[SevenNet-0 (machine-learned potential)] RuCo2NiAl4 (P4/mmm), -1.2% biaxial strain in the (100) plane: ΔE vs. the undeformed cell = 1.539 meV atom⁻¹, mean in-plane stress σ_∥ (positive = tensile) = -1.670 GPa
[EAM (force field)] L12 titanium trialuminide, +0.75% biaxial strain in the (001) plane: ΔE vs. the undeformed cell = 0.968 meV atom⁻¹, mean in-plane stress σ_∥ (positive = tensile) = 1.219 GPa
[rev-vdW-DF2] monoclinic SnGe3Se2Te2 (Pm), +2.25% shear strain between [010] and [001]: ΔE vs. the undeformed cell = 0.697 meV atom⁻¹, τ = 0.276 GPa
[PBEsol] hexagonal RbGeBi (P63mc), +1.8% shear strain between [1-100] and [0001]: ΔE vs. the undeformed cell = 0.475 meV atom⁻¹, τ = 0.241 GPa
[PBEsol] rhombohedral potassium niobate (R3m), -2% biaxial strain in the (10-10) plane: ΔE vs. the undeformed cell = 7.951 meV atom⁻¹, mean in-plane stress σ_∥ (positive = tensile) = -5.492 GPa
[PBEsol] orthorhombic BaIrO2 (Cmcm), +2% biaxial strain in the (010) plane, other dimensions held (remark: doubtful): ΔE vs. the undeformed cell = 7.742 meV atom⁻¹
[SevenNet-l3i5 (machine-learned potential)] YNi2B2C (I4/mmm), +1.5% shear strain between [001] and [100]: ΔE vs. the undeformed cell = 0.343 meV atom⁻¹, τ = 0.686 GPa
[MACE-MPA-0 (machine-learned potential)] Hf3FeRh2 (P4/mmm), +2.4% biaxial strain in the (001) plane, other dimensions held: ΔE vs. the undeformed cell = 18.97 meV atom⁻¹, mean in-plane stress σ_∥ (positive = tensile) = 7.213 GPa
[PET-OMAD-S (machine-learned potential)] Ti3C2As (P63/mmc), -3% biaxial strain in the (10-10) plane: ΔE vs. the undeformed cell = 24.42 meV atom⁻¹, mean in-plane stress σ_∥ (positive = tensile) = -11.51 GPa
[SG4] monoclinic In3Al2P2N2As (Pm), +3% uniaxial strain along [001]: ΔE vs. the undeformed cell = 6.390 meV atom⁻¹, uniaxial stress (tension positive) = 3.632 GPa
[r²SCAN] rhombohedral Pb4SnSe3Te2 (R3m), +1.5% biaxial strain in the (11-20) plane (remark: doubtful: the cells may differ in a second way, such as a distortion that only some of them made, so their differences needn't come from the stated change): ΔE vs. the undeformed cell = 0.445 meV atom⁻¹, mean in-plane stress σ_∥ (positive = tensile) = 0.672 GPa
[r²SCAN] Al2InGa5As7Sb (Pm), +0.5% uniaxial strain along [001]: ΔE vs. the undeformed cell = 0.202 meV atom⁻¹, uniaxial stress (tension positive) = 0.583 GPa